DFT results

| Crystal | Symmetry | Theory | Remark | Result |
|---|---|---|---|---|
| trigonal ordered Cd0.5Zn0.5Te | P3m1 | WC | - | calculated smallest direct gap 0.502 eV |
| half-Heusler ZrPdSn | - | GW (G0W0 from PBE) | - | calculated band gap 0.73 eV |
| tetragonal Pb2ZrRuO6 | I4mm | MACE-MPA-0 (machine-learned potential) | - | volume 13.8 Å³ per atom |
| tetragonal TiVCu3Cd3 | P4mm | SevenNet-0 (machine-learned potential) | doubtful: it relaxed to a cell whose proportions differ from the given one's by over 8%; without LO-TO splitting | highest zone-center phonon 242 cm⁻¹ |